Calculations on Te substituting for Sb (site 2 of 2) in Ba3Sb2O (Pbam) (1 in 16) with DFT (PBEsol) yield a calculated energy gap between occupied and unoccupied states of 0.000 eV.
With DFT (r2SCAN), we obtain for Bi incorporated on the Nb sublattice in NbVO₅ (niobium vanadium oxide) (Pnma, no. 62) (1 out of 4) a substitutional energy of 7.84 eV.
Calculations on Br incorporated on the S sublattice (site 6 of 7) in Ag₄CdGe₂S₇ (Cc, no. 9) (1 out of 14) with SOGGA11 yield a net μ_spin per cell of 0.993 Bohr magnetons and a maximum atom-resolved spin moment of 0.211 Bohr magnetons.
Calculations on the (001) surface of Au5Ag2In3 (C2/c) (10.3 Å film) with DFT (PBEsol) yield a work function φ of 4.58 eV.
Calculations on PtCo4Ni3 (Pmm2) with r2SCAN+rVV10 yield a near-Fermi-level density of states (DOS, window half-width ≈ 0.4 eV) of 0.938 states/eV per atom, a spin polarisation in the vicinity of the Fermi level of -70.63 % and a maximum atom-resolved spin moment of 2.037 Bohr magnetons.
Calculations on the intermetallic Ni₂CuAl₃ (110) surface (P4/mmm, no. 123) (6.1 Å thick film) with DFT (PBEsol) yield a work function φ of 4.74 eV.
With hybrid DFT (HSE06), we obtain for intermetallic CaAuBi (F-43m, no. 216) a near-Fermi-level density of states (DOS, window half-width ≈ 0.2 eV) of 0.064 states/eV per atom.
With DFT (r2SCAN), we obtain for a neutral Nb monovacancy in intermetallic TaNbCu₂Al₂ (Amm2, no. 38) (supercell size: 36 atoms) (remark: doubtful: the average over energy may be far from the value at the Fermi level itself, and can even change the other way) a near-Fermi-level density of states (DOS, window half-width ≈ 0.4 eV) of 0.542 states/eV per atom.
Calculations on Cs₂PbF₆ (cesium lead fluoride) (P-3m1, no. 164) with DFT (PBEsol) (remark: doubtful) yield a directionally averaged hole effective mass (harmonic mean) of 8.213 mₑ.
With DFT (PBEsol), we obtain for intermetallic SrAu₃Ag₂ (P6/mmm, no. 191) a near-Fermi-level density of states (DOS, window half-width ≈ 0.4 eV) of 0.385 states/eV per atom.
Calculations on the (10-10) face of calcium-intercalated graphite (CaC₆) (5.0 Å thick film) with DFT (r2SCAN) yield an E_surf of 2.58 J m-2.
Calculations on Ba₃InSb₂O₉ (P-3m1, no. 164) with MACE-MPA-0 (machine-learned potential) yield an E_form of -2.24 eV/atom.
Calculations on a sheet of W2SeTe3 (Pmc21) (3 layers) with r2SCAN+rVV10 yield a mean distance to the closest neighbouring atom of 2.628 angstrom, a vertical height h between the lowest and highest atoms of 17.78 angstrom and a mean interlayer spacing ⟨d⟩ of 7.049 angstrom.
With DFT (PBEsol), we obtain for Hf incorporated on the Mo sublattice in TaMoN (tantalum molybdenum nitride) (P4/nmm, no. 129) (1 out of 8) a substitutional energy of 0.54 eV.
With hybrid DFT (HSE06), we obtain for the (001) face of SrPb₂F₆ (strontium lead fluoride) (Immm, no. 71) (12.4 Å thick film) a calculated direct band gap of 6.071 eV.
With PET-OMat-S (machine-learned potential), we obtain for intermetallic Hf₄ZnGa (P4/mcc, no. 124) an elastic stiffness c44 of 59.85 GPa, a ν (Hill average) of 0.316, a polycrystalline longitudinal sound velocity of 3.781 km s⁻¹, a shear sound speed (polycrystalline) of 1.963 km s⁻¹ and a θD from elastic constants of 242.1 K.